| Formula | Space group | Case | Method | Remark | Top optical phonon [cm⁻¹] |
|---|---|---|---|---|---|
| Sc3Ni2Zn | P4/mmm | -2.4% equibiaxial strain in (100) | hybrid DFT (HSE06) | without LO-TO splitting | 285 |
| Sr2CdBi2 | Cmc21 | keeping the Sr2MgBi2 lattice | DFT (r2SCAN) | without LO-TO splitting | 141 |